DFT results

Task: estimate the DFT (PBEsol) result for Ni9Pt2Mn (0001) in P-3m1 (film 18.6 angstroms in thickness).
Answer: mean distance to the nearest neighbour 2.493 Å, distance between the film's outermost nuclei 16.50 Å and shortest distance between two atoms 2.465 Å